[ωB97X-D3(BJ)] the gas-phase insertion SiCl(CH3)3 + SiCl2 → CH3SiCl(CH3)SiCl2CH3: Hirshfeld charge on the less positive Si at the reaction site in the product = 0.27 e, Hirshfeld charge on the more positive Si at the reaction site in the product = 0.28 e
[ωB97X-D3(BJ)] the gas-phase insertion SiHCl3 + SiH2 → SiH2ClSiHCl2: Hirshfeld charge on the less positive Si at the reaction site in the product = 0.25 e, Hirshfeld charge on the more positive Si at the reaction site in the product = 0.26 e